First-principles data

compound; symmetry; case; theory; remark; result
HfO2; Pca21; Mg on Hf's site next to N on O's site, charge +2, at a 3-fold site of O, C1 symmetry, local vibrational mode: the 2nd highest of 2, an asymmetric O-N-O stretch; DFT-r2SCAN; its lab check passed, but had no case like this; harmonic wavenumber shift Δν for ¹⁵N-for-¹⁴N substitution at the defect's nitrogen atom -18.1 1/cm
GaN; -; B–N complex (B_Ga–N_i), charge 0, Cs symmetry, local vibrational mode: the 10th highest of 10, in a phonon gap; DFT-r2SCAN; its lab check passed, but had no case like this; "harmonic wavenumber shift Δν for ¹⁵N-for-¹⁴N substitution at the defect's nitrogen atom -2.5 1/cm; Δω_harm (¹¹B→¹⁰B at defect B) 1.3 1/cm"
AlAs; -; C–H complex (C_As–H_i), charge 0, C3v symmetry, local vibrational mode: the 6th highest of 9, mostly of atoms other than the defect's H and C, 2-fold degenerate, in a phonon gap; DFT-r2SCAN; its lab check passed, but had no case like this; "H→D isotope shift of the defect's harmonic vibrational frequency -6.7 1/cm; ratio of harmonic wavenumbers before and after replacing the H atom in the defect with deuterium 1.022"
ZnO; -; Cu–Li complex (Cu_Zn–Li_i), charge 0, Cs symmetry, local vibrational mode: the 5th highest of 7, mainly a stretch of O-Li, in a phonon gap; DFT-r2SCAN; its lab check passed, but had no case like this; "harmonic frequency shift on replacing the defect's ⁷Li with ⁶Li 4.1 1/cm; ¹⁶O → ¹⁸O isotope shift of the harmonic frequency for an O atom 2.13 Å from the defect Li atom -6.6 1/cm"